Computed values

clean aluminum (111) surface, ordered monolayer of the phosphonic acid C7H9O3P (R-PO(OH)2 → RPO3H* + ½ H2, R = benzyl), Γ = 4.15 molecules nm⁻², 2/cell by r2SCAN+rVV10 on rev-vdW-DF2 geometries (remark: not checked against measurements) => work function of the uncoated surface 4.15 eV
unfunctionalized NiAl(110), ordered monolayer of the phosphonic acid C6H7O3P (R-PO(OH)2 → RPO3H* + ½ H2, R = phenyl), Γ = 4.33 molecules nm⁻², 2/cell by optB88-vdW on rev-vdW-DF2 geometries (remark: not checked against measurements; noisy by about 0.05 eV) => work function of the uncoated surface 4.87 eV
clean silver (111) surface, ordered monolayer of the phosphonic acid C11H25O3P (R-PO(OH)2 → RPO3H* + ½ H2, R = undecyl), Γ = 3.97 molecules nm⁻², 2/cell by optB88-vdW on rev-vdW-DF2 geometries (remark: not checked against measurements; noisy by about 0.05 eV) => work function of the uncoated surface 4.81 eV
bare RuAl(110), ordered monolayer of the carboxylic acid C12H22O2 (R-COOH → RCOO* + ½ H2, R = undec-10-enyl), 5.32 molecules per nm², 2 per cell by optB88-vdW on rev-vdW-DF2 geometries (remark: not checked against measurements; r2SCAN+rVV10's magnetism here may be an artefact; noisy by about 0.05 eV) => work function of the uncoated surface 4.92 eV
clean ruthenium (10-10) surface, ordered monolayer of the phosphonic acid C4H11O3P (R-PO(OH)2 → RPO3H* + ½ H2, R = butyl), Γ = 4.36 molecules nm⁻², 1/cell by optB88-vdW on rev-vdW-DF2 geometries (remark: not checked against measurements; noisy by about 0.05 eV) => work function of the uncoated surface 5.04 eV
clean iridium (111) surface, ordered monolayer of the phosphonic acid C12H24F3O3P (R-PO(OH)2 → RPO3H* + ½ H2, R = 12,12,12-trifluorododecyl), Γ = 3.14 molecules nm⁻², 1/cell by optB88-vdW on rev-vdW-DF2 geometries (remark: not checked against measurements; noisy by about 0.05 eV) => work function of the uncoated surface 5.78 eV
clean copper (110) surface, ordered monolayer of the phosphonic acid C8H19O3P (R-PO(OH)2 → RPO3H* + ½ H2, R = octyl), Γ = 4.46 molecules nm⁻², 2/cell by rev-vdW-DF2 (remark: not checked against measurements) => work function of the uncoated surface 4.72 eV
clean Ta-terminated θ-TaN(0001), ordered monolayer of the carboxylic acid C7H6O2 (R-COOH → RCOO* + ½ H2, R = phenyl), Γ = 3.36 molecules nm⁻², 1/cell by optB88-vdW on rev-vdW-DF2 geometries (remark: not checked against measurements; noisy by about 0.05 eV) => work function of the uncoated surface 5.26 eV
bare Mo(110), ordered monolayer of the carboxylic acid C12H25NO2 (R-COOH → RCOO* + ½ H2, R = 11-aminoundecyl), 4.09 molecules per nm², 2 per cell by rev-vdW-DF2 (remark: not checked against measurements) => work function of the uncoated surface 4.84 eV
bare WC(0001), ending in W, ordered monolayer of the phosphonic acid C10H6F17O3P (R-PO(OH)2 → RPO3H* + ½ H2, R = 1H,1H,2H,2H-perfluorodecyl), Γ = 2.28 molecules nm⁻², 1/cell by optB88-vdW on rev-vdW-DF2 geometries (remark: not checked against measurements; noisy by about 0.05 eV) => work function of the uncoated surface 5.10 eV
unfunctionalized RuO2(110), ordered monolayer of the thiol C12H26S (R-SH → RS* + H*, R = dodecyl, H* on a surface anion), Γ = 3.4 molecules nm⁻², 2/cell by optB88-vdW on rev-vdW-DF2 geometries (remark: not checked against measurements; r2SCAN+rVV10's magnetism here may be an artefact; noisy by about 0.05 eV) => work function of the uncoated surface 5.76 eV
bare Pt(111), ordered monolayer of the sulfonic acid C6H6O3S (R-SO3H → RSO3* + ½ H2, R = phenyl), 5 molecules per nm², 2 per cell by r2SCAN+rVV10 on rev-vdW-DF2 geometries (remark: not checked against measurements) => work function of the uncoated surface 5.83 eV
clean nickel (111) surface, ordered monolayer of the carboxylic acid C11H5F17O2 (R-COOH → RCOO* + ½ H2, R = 1H,1H,2H,2H-perfluorodecyl), Γ = 3.21 molecules nm⁻², 1/cell by optB88-vdW on rev-vdW-DF2 geometries (remark: not checked against measurements; noisy by about 0.05 eV) => work function of the uncoated surface 5.38 eV